First-principles data

* monoclinic Hg6SeSTe4 (Cm, no. 8): HSE06 hybrid DFT energy of mixing from Hg3SeTe2 and Hg3STe2 in the Cm structure 0.897 meV/atom